crystal  space group  method  result
Zr5Rh2In4  Pbam, no. 55  r2SCAN meta-GGA  average Bader charge of Zr 1.27 e; average Bader charge of Rh -1.75 e; average Bader charge of In -0.72 e
Au2InBi  Pm, no. 6  r2SCAN meta-GGA  average Bader charge of Au -0.65 e; average Bader charge of In 0.69 e; average Bader charge of Bi 0.60 e
TiTa2Pt  P42/mmc, no. 131  r2SCAN meta-GGA  average Bader charge of Ti 1.11 e; average Bader charge of Ta 0.62 e; average Bader charge of Pt -2.35 e
Cd2ZnO3  Imm2, no. 44  r2SCAN meta-GGA  average Bader charge of Cd 1.20 e; average Bader charge of Zn 1.28 e; average Bader charge of O -1.22 e
Ti3Ni2Si4  C2/m  r2SCAN meta-GGA  average Bader charge of Ti 1.39 e; average Bader charge of Ni -0.98 e; average Bader charge of Si -0.55 e
CaGeO3  R-3, no. 148  r2SCAN meta-GGA  average Bader charge of Ca 1.59 e; average Bader charge of Ge 2.50 e; average Bader charge of O -1.36 e
Sr2NiRh3Sn4  P-4m2, no. 115  r2SCAN meta-GGA  average Bader charge of Sr 1.42 e; average Bader charge of Ni -0.40 e; average Bader charge of Rh -1.03 e; average Bader charge of Sn 0.17 e
Ba2PdPt3  R-3m, no. 166  r2SCAN meta-GGA  average Bader charge of Ba 1.23 e; average Bader charge of Pd -0.36 e; average Bader charge of Pt -0.70 e
TiFe2Co  F-43m, no. 216  r2SCAN meta-GGA  average Bader charge of Ti 1.33 e; average Bader charge of Fe -0.31 e; average Bader charge of Co -0.71 e
Rb4Ce3PaS8  R-3m, no. 166  r²SCAN+rVV10  average Bader charge of Rb 0.79 e; average Bader charge of Ce 1.83 e; average Bader charge of Pa 2.15 e; average Bader charge of S -1.35 e
Y4CoAg  C2/c, no. 15  r2SCAN meta-GGA  average Bader charge of Y 1.16 e; average Bader charge of Co -2.36 e; average Bader charge of Ag -2.29 e
MgAg14In  Amm2, no. 38  r2SCAN meta-GGA  average Bader charge of Mg 1.56 e; average Bader charge of Ag -0.12 e; average Bader charge of In 0.11 e